Simulation summary

formula; symmetry; system; method; remark; magnetization M [μB per atom]
C6H8Cl6Cu2N4; P-1; -; r2SCAN+D4; not the ground state; 0.1
CoNiCu; P4/nmm, #129; -; r2SCAN; -; 0.8
RbLi2CrO4; I-42m; spins alternating (101) planes; vdW-DF-cx; -; 0.0
LaCo2; Fd-3m, #227; in the ferromagnetic phase; PBEsol; doubtful; 0.0
CoNi3Cu2; P3m1, #156; +1.2% [11-20] uniaxial strain; mBEEF; -; 0.6
Pb2TiRuO6; P4/mmm, #123; -; vdW-DF-C09; -; 0.0
Mg5CrNi2O8; P4/mmm, #123; -; r2SCAN; -; 0.5
Cs2MoF6; P-3m1; -; BLYP; -; 0.2